Computed values

interstitial H near the interface of HfO2 on GaAs(110) (1.7 Å into the amorphous HfO2 from interface 2, the lower (110) face of GaAs against HfO2, bonded to 1 O at charge +1, bonded to 1 Ga + 1 Hf at charge -1) was studied in r2SCAN (remark: one site in one model; the H stays a proton, with its electrons on the stack's own atoms; its depth differs with its charge; the same calculation in HSE06 missed its lab check), where its effective correlation energy U (charge 0) equals -1.37 eV. Within PBEsol, S on W's site at the 1/2⟨111⟩ 71° mixed dislocation in W in Im-3m (Burgers vector 1/2⟨111⟩, line along ⟨111⟩, glide plane (110), one defect per 8.2 Å of line) (remark: the same calculation in r2SCAN missed its lab check) is found to have a binding energy to the dislocation (positive if they attract) of 2.15 eV. A surface Al atom (bonded to 3 N, and to C of the adsorbate; level with the adsorbate-free surface's top heavy atom; one of 2 alike) beside adsorbed HfCp(NMe2)3 (with a ligand detached from its metal) on bare AlN(10-10) surface (coverage 0.59 per nm²) was studied in r2SCAN+rVV10 (remark: partly dissociated, with a bond stretched by over 18%; at best metastable, as a reacted form is lower), where its shortest bond length Al-N equals 1.78 Å, its longest bond length Al-N equals 1.90 Å and its bond length Al-C (to the adsorbate) equals 2.21 Å. SiH2SiH2 adsorbed on Ni-terminated δ-Ni2Si(100) (axes b < a < c) precovered with 2.9 PF3 per nm² (1.05 nm² cell) was studied in rev-vdW-DF2 (remark: the layer rearranges into a higher form than its reference, and a lower one may exist), where its net Bader charge on the adsorbate equals 0.29 e, its work function change on adsorption equals -0.16 eV and its highest harmonic wavenumber of the adsorbate equals 2108 cm-1.